## hexagonal Rb2AgCuTe2 (P-6m2, hexagonal)
GGA-PBEsol results
elastic constant C13: 11.21 GPa
elastic constant C33: 32.22 GPa
elastic constant C44: 12.62 GPa
νH: 0.259
speed of sound (longitudinal, polycrystalline): 3.159 km/s
isotropic aggregate VS: 1.802 km/s

## rhombohedral Sc2SbS (R-3m, rhombohedral), fixed Sc2BiS cell
GGA-PBEsol results
elastic constant C13: 57.44 GPa
elastic constant C33: 132.0 GPa
elastic constant C44: 61.53 GPa
νH: 0.249
speed of sound (longitudinal, polycrystalline): 5.349 km/s
isotropic aggregate VS: 3.093 km/s

## trigonal GaAl6BN8 (P3m1, trigonal)
GGA-PBEsol results
elastic constant C13: 108.6 GPa
elastic constant C33: 417.7 GPa
elastic constant C44: 102.1 GPa
νH: 0.308
hardness (Vickers, empirical estimate): 13.82 GPa
speed of sound (longitudinal, polycrystalline): 9.495 km/s

## tetragonal TiCr2Pd9 (P4/mmm, tetragonal)
GGA-PBEsol results
elastic constant C13: 157.5 GPa
elastic constant C33: 258.4 GPa
elastic constant C44: 117.7 GPa
maximum spin magnetic moment on a single atom: 2.869 Bohr magnetons
νH: 0.311
speed of sound (longitudinal, polycrystalline): 5.322 km/s

## tetragonal NbZn2In (P4/mmm, tetragonal), fixed NbZn2Al cell
GGA-PBEsol results
elastic constant C13: 127.8 GPa
elastic constant C33: 290.7 GPa
elastic constant C44: 109.3 GPa
νH: 0.278
speed of sound (longitudinal, polycrystalline): 5.960 km/s
isotropic aggregate VS: 3.304 km/s

## tetragonal Cs2Sr2AsSb (P4mm, tetragonal)
r²SCAN results
elastic constant C13: 11.90 GPa
elastic constant C33: 28.44 GPa
elastic constant C44: 4.15 GPa
νH: 0.302
speed of sound (longitudinal, polycrystalline): 2.663 km/s
isotropic aggregate VS: 1.418 km/s

## tetragonal LuAuAg (I4mm, tetragonal)
r²SCAN results
elastic constant C13: 76.49 GPa
elastic constant C33: 192.6 GPa
elastic constant C44: 43.71 GPa
νH: 0.319
speed of sound (longitudinal, polycrystalline): 3.502 km/s
isotropic aggregate VS: 1.807 km/s

## trigonal CdMg5S5Se (P3m1, trigonal)
GGA-PBEsol results
elastic constant C13: 42.58 GPa
elastic constant C33: 79.37 GPa
elastic constant C44: 15.81 GPa
νH: 0.365
speed of sound (longitudinal, polycrystalline): 5.329 km/s
isotropic aggregate VS: 2.460 km/s

## trigonal Mg2PbF6 (P-31m, trigonal)
DFT-LDA results
elastic constant C13: 66.76 GPa
elastic constant C33: 95.77 GPa
elastic constant C44: 47.00 GPa
νH: 0.330
speed of sound (longitudinal, polycrystalline): 4.967 km/s
isotropic aggregate VS: 2.505 km/s

## tetragonal WMn2Ge (P4/mmm, tetragonal)
rSCAN results
elastic constant C13: 173.2 GPa
elastic constant C33: 469.1 GPa
elastic constant C44: 81.37 GPa
νH: 0.324
speed of sound (longitudinal, polycrystalline): 5.822 km/s
isotropic aggregate VS: 2.971 km/s

## rhombohedral Cd3Be2Se4Te (R3m, rhombohedral)
r²SCAN results
elastic constant C13: 38.07 GPa
elastic constant C33: 120.8 GPa
elastic constant C44: 16.02 GPa
νH: 0.346
speed of sound (longitudinal, polycrystalline): 3.845 km/s
isotropic aggregate VS: 1.864 km/s

## tetragonal KMgAsO4 (I-4, tetragonal)
r²SCAN results
elastic constant C13: 34.11 GPa
elastic constant C33: 52.98 GPa
elastic constant C44: 5.76 GPa
νH: 0.380
speed of sound (longitudinal, polycrystalline): 4.688 km/s
isotropic aggregate VS: 2.065 km/s

## rhombohedral LiBiO3 (R3c, rhombohedral)
GGA-PBEsol results
elastic constant C13: 62.44 GPa
elastic constant C33: 173.3 GPa
elastic constant C44: 79.83 GPa
νH: 0.221
speed of sound (longitudinal, polycrystalline): 4.963 km/s
isotropic aggregate VS: 2.970 km/s

## LuV2 (P6/mmm)
GGA-PBEsol results
elastic constant C13: 89.78 GPa
elastic constant C33: 139.6 GPa
elastic constant C44: 31.52 GPa
νH: 0.355
speed of sound (longitudinal, polycrystalline): 4.270 km/s
isotropic aggregate VS: 2.026 km/s

## rhombohedral ZrTeFI (R3m, rhombohedral)
rVV10 results
elastic constant C13: 13.71 GPa
elastic constant C33: 40.45 GPa
elastic constant C44: 8.88 GPa
νH: 0.311

## LiCd2GaTe4 (I-4)
DFT-LDA results
elastic constant C13: 32.31 GPa
elastic constant C33: 50.90 GPa
elastic constant C44: 16.79 GPa
νH: 0.341
speed of sound (longitudinal, polycrystalline): 3.241 km/s
isotropic aggregate VS: 1.591 km/s

## hexagonal AuPb (P63/mmc, hexagonal)
r²SCAN results
elastic constant C13: 54.77 GPa
elastic constant C33: 118.1 GPa
elastic constant C44: 23.38 GPa
νH: 0.389
speed of sound (longitudinal, polycrystalline): 2.619 km/s
isotropic aggregate VS: 1.116 km/s

## tetragonal Li2MgCdSb2 (P-4m2, tetragonal)
GGA-PBEsol results
elastic constant C13: 27.29 GPa
elastic constant C33: 66.96 GPa
elastic constant C44: 29.13 GPa
νH: 0.244
speed of sound (longitudinal, polycrystalline): 4.059 km/s
isotropic aggregate VS: 2.363 km/s

## AuRhO2 (P63/mmc)
N12 results
elastic constant C13: 148.8 GPa
elastic constant C33: 356.6 GPa
elastic constant C44: 34.73 GPa
νH: 0.365
speed of sound (longitudinal, polycrystalline): 4.816 km/s
isotropic aggregate VS: 2.218 km/s

## tetragonal MgAl3 (I4/mmm, tetragonal), fixed VAl3 cell
GGA-PBEsol results
elastic constant C13: 94.89 GPa
elastic constant C33: 207.5 GPa
elastic constant C44: 65.12 GPa
νH: 0.303
speed of sound (longitudinal, polycrystalline): 8.787 km/s
isotropic aggregate VS: 4.668 km/s

## rhombohedral Ca4As2BrI (R-3m, rhombohedral)
r²SCAN results
elastic constant C13: 18.29 GPa
elastic constant C33: 53.12 GPa
elastic constant C44: 18.21 GPa
νH: 0.241
speed of sound (longitudinal, polycrystalline): 4.182 km/s
isotropic aggregate VS: 2.442 km/s

## tetragonal Ni12MgSi3 (P4/mmm, tetragonal)
GGA-PBEsol results
elastic constant C13: 172.9 GPa
elastic constant C33: 290.5 GPa
elastic constant C44: 134.9 GPa
maximum spin magnetic moment on a single atom: 0.214 Bohr magnetons
νH: 0.301
speed of sound (longitudinal, polycrystalline): 6.568 km/s

## tetragonal VCuIn2 (P4/mmm, tetragonal)
N12 results
elastic constant C13: 92.61 GPa
elastic constant C33: 149.1 GPa
elastic constant C44: 58.69 GPa
νH: 0.309
speed of sound (longitudinal, polycrystalline): 4.520 km/s
isotropic aggregate VS: 2.378 km/s

## trigonal NaLiNb2S4 (P-3m1, trigonal)
r²SCAN results
elastic constant C13: 36.72 GPa
elastic constant C33: 145.0 GPa
elastic constant C44: 48.37 GPa
νH: 0.223
speed of sound (longitudinal, polycrystalline): 6.212 km/s
isotropic aggregate VS: 3.710 km/s

## rhombohedral MgCd3S2Se2 (R3m, rhombohedral)
r²SCAN results
elastic constant C13: 38.76 GPa
elastic constant C33: 90.63 GPa
elastic constant C44: 14.35 GPa
νH: 0.362
speed of sound (longitudinal, polycrystalline): 4.117 km/s
isotropic aggregate VS: 1.913 km/s

## SrPb2Te3 (P-3m1), on the lattice of SrSn2Te3
r²SCAN results
elastic constant C13: 38.29 GPa
elastic constant C33: 68.58 GPa
elastic constant C44: 42.48 GPa
νH: 0.271
speed of sound (longitudinal, polycrystalline): 3.394 km/s
isotropic aggregate VS: 1.902 km/s

## 1T-ZrTe2
DFT-LDA results
elastic constant C13: 15.87 GPa
elastic constant C33: 54.33 GPa
elastic constant C44: 20.28 GPa
νH: 0.215

## tetragonal MoFeGa (I4mm, tetragonal)
HSEsol results
remark: doubtful
elastic constant C13: 197.7 GPa
elastic constant C33: 337.1 GPa
elastic constant C44: 152.3 GPa
νH: 0.293
speed of sound (longitudinal, polycrystalline): 6.464 km/s
isotropic aggregate VS: 3.498 km/s

## tetragonal Fe2AgMg3 (P4/mmm, tetragonal)
GGA-PBEsol results
elastic constant C13: 64.56 GPa
elastic constant C33: 112.8 GPa
elastic constant C44: 67.89 GPa
maximum spin magnetic moment on a single atom: 2.414 Bohr magnetons
νH: 0.267
speed of sound (longitudinal, polycrystalline): 5.248 km/s

## tetragonal AuAlSiSe4 (I-4, tetragonal)
HSE results
elastic constant C13: 31.81 GPa
elastic constant C33: 63.22 GPa
elastic constant C44: 29.43 GPa
νH: 0.256
speed of sound (longitudinal, polycrystalline): 3.579 km/s
isotropic aggregate VS: 2.049 km/s

## tetragonal BaYSe2F (P4/mmm, tetragonal)
DFT-LDA results
elastic constant C13: 18.32 GPa
elastic constant C33: 176.6 GPa
elastic constant C44: 20.15 GPa
νH: 0.273
speed of sound (longitudinal, polycrystalline): 4.644 km/s
isotropic aggregate VS: 2.597 km/s

## rhombohedral TlRhSe2 (R-3m, rhombohedral), fixed KRhSe2 cell
GGA-PBEsol results
elastic constant C13: 42.42 GPa
elastic constant C33: 57.01 GPa
elastic constant C44: 19.14 GPa
νH: 0.333
speed of sound (longitudinal, polycrystalline): 3.113 km/s
isotropic aggregate VS: 1.559 km/s